Compound & Symmetry & System & Functional & Result \\
\hline
MoIn2O5 & Immm, #71 & - & r2SCAN+U & density 5.84 g/cm3; formation energy ΔEcp relative to the most competing phases 208 meV per atom; DOS(EF) 0.05 per eV per atom \\
LiCaAs & Pnma & - & r2SCAN+rVV10 & cell volume per atom 20.2 Å³/atom \\
Cu2O3 & R-3c, #167 & - & r2SCAN+U & heat of formation -0.48 eV atom⁻¹ \\
SiONH & Cc, #9 & - & a learned potential, on a structure that the potential relaxed and DFT didn't & volume of the MLFF-optimized structure without DFT optimization 11.99 Å³/atom; MLFF formation energy E_form of the MLFF-optimised structure without DFT re-optimisation -1.647 eV atom⁻¹; ΔE_MLIP vs. competing phases (MLIP-relaxed, not DFT-relaxed) 23 meV per atom \\
Mn4V3C5 & P-3m1, #164 & double counting: fixed, bands: r2scan, kelvin: 600 & r2SCAN+DMFT at 600 K with a fixed double counting & proportion of states on the magnetic ions at the poorer edge of the DMFT band gap, defined as 0 if the gap is absent or set by a broad band 0.00 % \\
Mg3Cs2Te4 & Ibam, #72 & - & r2SCAN+rVV10 & shear modulus 12 GPa; E 29 GPa \\
LuRu3B2 & P6/mmm & - & r2SCAN & heat of formation -0.51 eV atom⁻¹ \\
SnCoNiO5 & Pna21, #33 & - & r2SCAN+U+rVV10 & density 6.50 g/cm3 \\